compound & space group & system & method & heat of formation [eV per atom] \\
\hline
Ag7Al8S16Tl & I-4, No. 82 & - & r2SCAN & -0.9 \\
CaF6Zn2 & P-31m, No. 162 & - & r2SCAN+rVV10 & -3.2 \\
Ra3Ta4O12 & Im-3m & - & r2SCAN & -3.1 \\
Ca2Ni21B6 & Fm-3m & - & r2SCAN & -0.2 \\
NaNb3O8 & P21/c, No. 14 & - & r2SCAN & -2.8 \\
Al3AuSc2 & Pmm2, No. 25 & - & r2SCAN+rVV10 & -0.6 \\
SSe4Zn5 & R3m, No. 160 & - & HSE06 & -0.9 \\
SbSi4Te5 & Immm, No. 71 & - & r2SCAN+rVV10 & 0.2 \\
Nb32AsN24 & P4/mmm & no spin & r2SCAN & -1.1 \\
F7HfLa & P21, No. 4 & - & r2SCAN & -4.2 \\
BaIrZn3 & I4mm, No. 107 & - & r2SCAN & -0.2 \\
HfMo2O8 & C2/m, No. 12 & - & optB86b-vdW & -2.5 \\